DFT results

Within ωB97M-V//r2SCAN+rVV10, the reaction Al(NMe2)2* + F* + HNMe2(g) → Al(NMe2)3* + HF(g) at a top Al atom (originally bonded to 3 O and 3 F) on fluorinated α-Al2O3 (0001) surface with an F coverage of 15.3 nm⁻² (1.37 nm² supercell) (remark: not checked against measurements; a state may be metastable; the last uptake includes an O atom's return to its site) is found to have a ΔE_rxn for the ligand-uptake step of 2.09 eV.
The reaction Hf* + H(Me2amd)(g) → Hf(Me2amd)* + H* (on O) (Me2amd = N,N'-dimethylacetamidinate) at a top Hf atom (originally bonded to 5 O) on bare amorphous HfO2 (1.19 nm² cell) was studied in RPBE//r2SCAN+rVV10 (remark: not checked against measurements; one patch of a glass that a learned potential made), where its ΔE_rxn for the ligand-uptake step equals -0.79 eV.